unsupported 6-cation-layer ZrO2 (111) slab cleaved from the monoclinic P21/c phase, unpassivated slab, 1 Ti in place of Zr per 49 Å² in-plane cell, dopants in the innermost layers by r2SCAN+rVV10 (remark: not checked against measurements) => solution energy relative to rutile TiO2 and monoclinic ZrO2 0.352 eV per Ti, absolute change in vacuum-level offset upon doping 0.20 eV